DFT results

We ran r2SCAN meta-GGA on AlHf4N3 (P63/mmc) and found that its calculated electronic band gap is 0.00 eV.
We ran r2SCAN meta-GGA on Li3CaLuSiN4 (C2/m) and found that its calculated electronic band gap is 1.71 eV.